According to PET-OMAD-S (machine-learned potential), AsB$_{6}$N$_{5}$ (No. 157) has a ΔE$_{f}$ of -0.73 eV/atom.
According to MACE-MPA-0 (machine-learned potential), N$_{2}$SiSr (No. 64) has a ΔE$_{f}$ of -1.24 eV/atom.
According to r²SCAN+D3(BJ)-ATM, CdNa$_{2}$S$_{4}$Sn (No. 82) (remark: doubtful: it includes the strain energy of another functional's geometry) has a ΔE$_{f}$ of -1.01 eV/atom.
According to DFT (r2SCAN), AgBr$_{3}$Na$_{2}$ (No. 71) has a ΔE$_{f}$ of -1.44 eV/atom.
At the WC level, HgNa$_{4}$Sb$_{2}$ (No. 166) (remark: doubtful: it includes the strain energy of another functional's geometry) shows a ΔE$_{f}$ of -0.35 eV/atom.
At the DFT (LDA) level, In$_{6}$ScY (No. 123) shows a ΔE$_{f}$ of -0.40 eV/atom.
At the DFT (LDA) level, AlGa$_{3}$NP$_{3}$ (No. 25) (remark: doubtful: it includes the strain energy of another functional's geometry) shows a ΔE$_{f}$ of -0.50 eV/atom.
At the DFT (PBEsol) level, CaF$_{6}$Pb$_{2}$ (No. 71) shows a ΔE$_{f}$ of -2.87 eV/atom.
According to r²SCAN+rVV10, Al$_{5}$Bi$_{2}$In$_{3}$P$_{6}$ (No. 160) (remark: doubtful: it includes the strain energy of another functional's geometry) has a ΔE$_{f}$ of -0.32 eV/atom.
According to DFT (PBEsol), MoNbNi$_{4}$Si$_{6}$ (No. 6) (remark: doubtful: it relaxed to a cell whose proportions differ from the given one's by over 8%) has a ΔE$_{f}$ of -0.38 eV/atom.
According to PET-OMAD-S+D3(BJ) (machine-learned potential), KLiMgTe$_{2}$ (No. 156) has a ΔE$_{f}$ of -1.00 eV/atom.
According to DFT (LDA), LiIrS2 (R-3m) has a ΔE$_{f}$ of -0.82 eV/atom.
At the DFT (PBEsol) level, B$_{2}$Ga$_{2}$P$_{5}$Sb (No. 8) shows a ΔE$_{f}$ of -0.07 eV/atom.
At the hybrid DFT (HSE06) level, Ge$_{3}$Y (No. 221) shows a ΔE$_{f}$ of -0.37 eV/atom.
At the optPBE-vdW level, ScPt2Ni (P4/mmm) shows a ΔE$_{f}$ of -0.91 eV/atom.
At the hybrid DFT (HSE06) level, ClN$_{2}$Sr$_{2}$ (No. 15) shows a ΔE$_{f}$ of -1.16 eV/atom.